## tin diselenide/hafnium trisulfide van der Waals heterostructure
r2SCAN+rVV10 results
interface binding energy: 14.82 meV Å⁻²
interlayer distance: 3.382 Å
interface dipole Δ: 0.084 eV

## germanium monohydride/MgPSe3 van der Waals heterostructure
r2SCAN+rVV10 results
interface binding energy: 8.05 meV Å⁻²
interlayer distance: 2.779 Å
interface dipole Δ: 0.037 eV

## In2Se3-oct/platinum diselenide van der Waals heterostructure
r2SCAN+rVV10 results
interface binding energy: 14.01 meV Å⁻²
interlayer distance: 3.444 Å
interface dipole Δ: 0.097 eV

## PtSTe on PtTe2
r2SCAN+rVV10 results
interface binding energy: 14.81 meV Å⁻²
interlayer distance: 3.763 Å
interface dipole Δ: -0.118 eV

## MgPSe3/MoSi2N4 van der Waals heterostructure
r2SCAN+rVV10 results
interface binding energy: 15.33 meV Å⁻²
interlayer distance: 3.426 Å
interface dipole Δ: 0.085 eV

## HfSeS/WSeTe van der Waals heterostructure
r2SCAN+rVV10 results
remark: unreliable, as it has next to no gap
interface binding energy: 15.85 meV Å⁻²
interlayer distance: 3.604 Å
interface dipole Δ: 0.18 eV

## MoxW1−xTe2 (x = 0.5)/platinum ditelluride van der Waals heterostructure
r2SCAN+rVV10 results
interface binding energy: 15.67 meV Å⁻²
interlayer distance: 3.829 Å
interface dipole Δ: -0.103 eV

## WTeS/MoSTe van der Waals heterostructure
r2SCAN+rVV10 results
interface binding energy: 18.25 meV Å⁻²
interlayer distance: 3.645 Å
interface dipole Δ: 0.149 eV